Calculations on a Zr₂PdAl(110) slab in P4/mmm (8.5 Å film) with HSE12s (remark: doubtful: it includes the strain energy of another functional's geometry) yield an E_surf of 1.67 J/m^2.

Calculations on the point defect Ta(Mg) in bridgmanite (MgSiO₃) (1 in 8) with r2SCAN meta-GGA (remark: doubtful: the moment doesn't fit the electron count, so bands are partly filled on this k-mesh) yield a net spin magnetisation per cell of 1.516 Bohr magnetons and a highest spin moment of any atom of 0.971 Bohr magnetons.

With MS-B86bl, we obtain for a Cr₃Pd₂(110) slab in I4/mmm (5.9 Å film) (remark: doubtful) a near-Fermi-level density of states (DOS, window half-width ≈ 0.2 eV) of 1.287 states/eV per atom, a spin polarisation near the Fermi level of 35.91 % and a highest spin moment of any atom of 3.260 Bohr magnetons.

With revTPSS, we obtain for an ultrathin sheet of PoHgSe₂ in C2/m (4 layers) an ionization energy of 4.94 eV.

With DFT (PBEsol), we obtain for the (100) surface of Au9Sn in C2/m (9.3 Å film) (remark: doubtful) a near-Fermi-level density of states (DOS, window half-width ≈ 0.2 eV) of 0.303 states/eV per atom.

With HSEsol, we obtain for the (100) surface of MgLaRhGe2 in I-4m2 (10.4 Å film) (remark: doubtful: it includes the strain energy of another functional's geometry) an E_surf of 1.51 J/m^2.

With r²SCAN+rVV10, we obtain for Rh substituting for Mg in wurtzite MgSe in P63mc (1 in 24) a net spin magnetisation per cell of 3 Bohr magnetons and a highest spin moment of any atom of 1.855 Bohr magnetons.

Calculations on the neutral point defect Zn(W) in WRu₂Zn in Fm3̄m (32-atom cell) with HSE06 hybrid DFT yield a near-Fermi-level density of states (DOS, window half-width ≈ 0.4 eV) of 0.270 states/eV per atom.

Calculations on a chi-Fe₅C₂(001) slab (9.7 Å film) with r2SCAN meta-GGA (remark: doubtful) yield a work function of 4.25 eV.

With DFT (PBEsol), we obtain for Mg₆Pd₂Cu in P3̄m1 a mean atomic volume of 17.2 Å^3/atom.

Calculations on Y₂Hf₂Ir₃ in R3̄m with DFT (PBEsol) yield a ΔH_f of -0.83 eV per atom.

Calculations on CuAg₃Bi₂O₈ in P1̄ with HSE06 hybrid DFT (remark: doubtful: it includes the strain energy of another functional's geometry) yield a mixing enthalpy with respect to I41/a Cu₂BiO₄ and I41/a Ag₂BiO₄ of 18.42 meV atom⁻¹.

With DFT (PBEsol), we obtain for the point defect Ti(Y) (site 1 of 3) in Y₃Sc₂In₂N₇ in R3m (1 in 9) a substitution energy of 0.51 eV.

With rVV10, we obtain for TaNbW₂S₈ in P3m1 a near-Fermi-level density of states (DOS, window half-width ≈ 0.4 eV) of 0.359 states/eV per atom.

With DFT (PBEsol), we obtain for a neutral O interstitial in TaCrP in P31m (27-atom cell, from the pure elements) an E_form of -0.78 eV.

Calculations on a FePd₂Zn(110) slab in P4/mmm (5.9 Å film) with HSE06 hybrid DFT yield a calculated energy band gap of 0.00 eV.

Calculations on InNiO₃ in R3c with HSE06 hybrid DFT (remark: doubtful: it includes the strain energy of another functional's geometry) yield a ΔH_f of -1.27 eV per atom.

Calculations on Cs₄H₃Br in Pmmm with rMS-RPBEl (remark: doubtful) yield an average electron effective mass of 0.66 mₑ.

Calculations on Ca₂Ag₈BiSb in P4̄m2 with r²SCAN+SOC (remark: doubtful: it includes the strain energy of another functional's geometry) yield a mixing enthalpy with respect to F4̄3m CaAg₄Bi and F4̄3m CaAg₄Sb of -1.666 meV atom⁻¹.

With r²SCAN-L, we obtain for L21 TiMn₂Al (remark: doubtful) a calculated energy band gap of 0.00 eV.

With r2SCAN meta-GGA, we obtain for the neutral point defect V(O) (6-fold site) in BaTi₄O₆ in P4/mmm (33-atom cell) a near-Fermi-level density of states (DOS, window half-width ≈ 0.4 eV) of 0.446 states/eV per atom.

Calculations on the (100) surface of CaRhPtGa2 in P4/nmm (4.2 Å film) with HSE06 hybrid DFT (remark: doubtful: it includes the strain energy of another functional's geometry) yield an E_surf of 1.24 J/m^2.

Calculations on SrRh₂ in P6₃/mmc with DFT (PBEsol) yield a mean atomic volume of 18.4 Å^3/atom.

Calculations on Hf substituting for V in VZn7 in Fm-3m (1 in 4) with r²SCAN-L (remark: doubtful: it includes the strain energy of another functional's geometry) yield a substitution energy of -0.22 eV.

Calculations on the point defect Ge(Al) (site 4 of 4) in Sc₃InAl₄N₈ in Cm (1 in 8) with r2SCAN meta-GGA yield a substitution energy of 4.35 eV.

With r2SCAN meta-GGA, we obtain for the neutral point defect V(Ga) in ScHfPd₄Ga₂ in P6̄m2 (32-atom cell, from the pure elements) an E_form of 2.22 eV.

With DFT (PBEsol), we obtain for the point defect W(Rh) in Ti₂Rh in I4/mmm (1 in 9) a substitution energy of 2.06 eV.

With HSE06 hybrid DFT, we obtain for a neutral Zn-on-Sn antisite in Nb4ZnSnC2 in P-6m2 (32-atom cell) a near-Fermi-level density of states (DOS, window half-width ≈ 0.4 eV) of 0.358 states/eV per atom.

With DFT (PBEsol), we obtain for a CaLa₂Te₃(101̄0) slab in P3̄m1 (11.7 Å film) an E_surf of 1.04 J/m^2.

Calculations on the neutral point defect Cᵢ in Ti₃RhZn₂ in P4mm (24-atom cell) with r2SCAN meta-GGA yield a near-Fermi-level density of states (DOS, window half-width ≈ 0.4 eV) of 0.718 states/eV per atom.

Calculations on Sn₃Se₃S in P2₁/m with DFT-LDA yield a calculated energy band gap of 0.00 eV.

Calculations on a Mg₂Pd₃Sn₃(101̄1) slab in P6₃/mcm (10.9 Å film) with DFT (PBEsol) yield a work function of 4.26 eV.